Simulation summary

LDA predicts that the (100) surface of MgLaPdSi2 (I-4m2) (6.3 Å film) has a work function Φ of 4.1 eV.